First-principles data

Q: What does r²SCAN on HSE06 geometries give for N on B's site in BN (F-43m) (charge +1, spin 1/2, about C3v symmetry, nucleus: B with 4 N at 1.54 to 1.63 Å, 3.12 Å from the atom with the most spin, mean of 6 alike) (remark: in a test radical the isotropic part was over 25% off the all-electron value)?
A: The ¹¹B Fermi contact term A_iso is 1.01 MHz and the dipolar hyperfine coupling T of ¹¹B (A∥ = a_iso + 2T) is 0.85 MHz.